Computed values

compound & theory & remark & hopping rate per path for step descent at 25 °C [s⁻¹] & hopping rate per path for step descent at 100 °C [s⁻¹] & hopping rate per path for step descent at 250 °C [s⁻¹] & hopping rate per path for step descent at 400 °C [s⁻¹] \\
\hline
one Ni adatom at the triangular-microfaceted B step of the Hf(0001) surface & transition-state theory on r²SCAN+rVV10 with PBEsol's prefactor & this method missed its lab check on barriers; the slab's magnetism may be an artefact & 5.3e-12 & 3.2e-07 & 0.092 & 98 \\
a single Pt adatom at a close-packed step of W(110) & transition-state theory on r²SCAN+rVV10 & this method missed its lab check on barriers; a lower route may have been missed; the slab's magnetism may be an artefact & 13 & 1800 & 530000 & 1.2e+07 \\
single Bi adatom at a close-packed step on the Pt(100) surface & transition-state theory on RPBE with r²SCAN+rVV10's prefactor & the same calculation in r2SCAN+rVV10 missed its lab check on barriers & 1.7e-05 & 0.045 & 360 & 51000 \\
single In adatom at a close-packed step on the Al(100) surface & transition-state theory on r²SCAN+rVV10 & this method missed its lab check on barriers & 440 & 37000 & 5.7e+06 & 9.4e+07 \\